First-principles data

crystal, space group, method, result
H₃CO-Si-Si-Cl surface dimer (ε = +2%), -, "VASP (PBE, half hole)", Si 2p binding energy shift of the left atom 0.75 eV
orthorhombic ScIrIn, Pnma, DFT-r2SCAN, magnetic moment per atom 0.00 Bohr magnetons per atom
neutral VV center with a back Sn atom in 3C-SiC with 3.25% ¹³C and 0.5% ²⁹Si, -, r²SCAN with broken-symmetry determinants, triplet-to-singlet excitation energy 0.16 eV
cubic Li₂PdH₆, Fm3̄m, r²SCAN+rVV10, atomic volume 8.1 A^3/atom
Cs6PtTe, Amm2, rev-vdW-DF2, calculated density 3.83 g/cm³; decomposition energy (negative if stable) 62 meV/atom; D(EF) 0.37 per eV per atom
"Si(111) terminated with 1/3 ML each of CN, F and P at −0.5% strain", -, VASP (PBE), E_grafting -0.333 eV per site; surface ionization potential 7.36 eV; electron affinity (E_vac − EC) 6.84 eV
Cl/Si(111), -, DFT-PBEsol, E_grafting -0.599 eV per site
rhombohedral LiZnAsO₄, R3, r²SCAN+rVV10, atomic volume 12.6 A^3/atom
"Al with 0.3% Y, 50 nm grains and Σ5(310) boundaries", -, our DFT code (PBE) with saddles, solvent diffusion activation energy in the segregant-covered boundary 1.13 eV; intragranular solute content Xg 0.045 at%; E_seg -1.39 eV; decimal logarithm of the life in hours 3.54
Zn-doped GaAs (10^18.06 cm⁻³) grown at 800 °C with an anion share of 0.15, -, HSE (33% exact exchange) defect energies in mass action, log10 of the hole concentration in cm⁻³ 17.98; base-10 logarithm of the equilibrium solubility in cm⁻³ 19.42; μ − μ_sat -0.590 eV
orthorhombic Ba₃LaBi₂ (001) surface, Immm, DFT-PBE, surface formation energy 0.27 J m⁻²
monoclinic VReO₆, C2, DFT-HSE06, calculated band gap 3.02 eV